Calculated properties

Calculations on the (010) surface of HgSeSn in Cmme, #67 (terminated by half a plane of Hg, with SnSe beneath) with r2SCAN+rVV10 yield a WF of 4.30 eV.
Calculations on the (010) surface of Nd3Pt7Sb4 in C2/m, #12 (Nd3Pt7Sb4-terminated, with Nd3Pt7Sb4 beneath) with DFT-r2SCAN yield a WF of 4.12 eV.
With DFT-r2SCAN, we obtain for the (010) surface of Fe3N8Sr8 in C2/m, #12 (Fe3N8Sr8-terminated, with Fe3N8Sr8 beneath) a WF of 2.57 eV.
With DFT-r2SCAN, we obtain for the (101) surface of AsNb in I4_1md, #109 (terminated by half a plane of As, with As and Nb beneath) a WF of 5.13 eV.
With DFT-r2SCAN, we obtain for the (11-21) surface of TaMnGe in P-62m (ending in MnGe over Ta) a WF of 4.48 eV.
With DFT-r2SCAN, we obtain for the (210) surface of Mg2Ir5GaB2 in P4/mbm (ending in Mg over 2 Ir (out of Ir3Ga) and Mg) a WF of 4.62 eV.
Calculations on the (210) surface of Li2Sn5 in P4/mbm (ending in Li over LiSn) with DFT-r2SCAN yield a WF of 3.63 eV.
With DFT-r2SCAN, we obtain for the (21-2) surface of S5Ta3 in P1, #1 (terminated by 5 S, with 5 Ta beneath) a WF of 5.98 eV.
With DFT-r2SCAN, we obtain for the (211) surface of Ga4Ru4Sr3 in I-43m, #217 (terminated by half a plane of Ga, with 2 Ga beneath) a WF of 3.33 eV.
With DFT-r2SCAN, we obtain for the (20-1) surface of C5Nb5Ti in C2/m, #12 (Nb3C2-terminated, with TiNb2C3 beneath) a WF of 3.85 eV.
Calculations on the (010) surface of HfZrO in P21/c (ending in half a plane of O over HfZr) with DFT-r2SCAN yield a WF of 3.84 eV.
Calculations on the (101) surface of N2SbU2 in I4/mmm, #139 (terminated by half a plane of Sb, with N beneath) with DFT-r2SCAN yield a WF of 4.28 eV.
With DFT-r2SCAN, we obtain for the (001) surface of N2OZr8 in C2/m, #12 (terminated by half a plane of O, with Zr4N beneath) a WF of 3.78 eV.
With DFT-r2SCAN, we obtain for the (010) surface of Sc4Te3Se in Cmmm (ending in Sc over 2 Te) a WF of 3.31 eV.
Calculations on the (111) surface of rock-salt HRh (terminated by half a plane of H, with Rh beneath) with DFT-r2SCAN yield a WF of 5.27 eV.
Calculations on the (10-10) surface of Mg3Rh2Sc3 in P-62m, #189 (terminated by half a plane of ScMg, with Mg beneath) with DFT-r2SCAN yield a WF of 3.34 eV.
Calculations on the (101) surface of Ba2NbO4 in I4/mmm (ending in O over Ba) with DFT-r2SCAN yield a WF of 1.52 eV.
With DFT-r2SCAN, we obtain for the (20-1) surface of Y2RhGa3 in Cm (ending in Y over Ga) a WF of 3.32 eV.
Calculations on the (10-10) surface of RhSnTm in P-62m, #189 (terminated by half a plane of RhSnTm, with Sn beneath) with DFT-r2SCAN yield a WF of 3.90 eV.
With DFT-r2SCAN, we obtain for the (001) surface of BBaPd4 in Pnma, #62 (Pd-terminated, with Ba beneath) a WF of 2.90 eV.
Calculations on the (100) surface of GeRhY in Pnma, #62 (terminated by half a plane of Y, with Rh beneath) with DFT-r2SCAN yield a WF of 3.59 eV.
Calculations on the (10-1) surface of As6Ge6Na in C2/m, #12 (terminated by As (out of GeAs), with As, Ge, Ge, Ge (out of GeAs) and As beneath) with DFT-r2SCAN yield a WF of 4.68 eV.
With DFT-r2SCAN, we obtain for the (110) surface of LaNi4Si in Cmmm (ending in LaNi over Ni) a WF of 3.05 eV.
Calculations on the (310) surface of B2FeIr5Mg2 in P4/mbm, #127 (terminated by FeIr2B2 (out of Fe2Ir2B2), with Mg beneath) with DFT-r2SCAN yield a WF of 4.92 eV.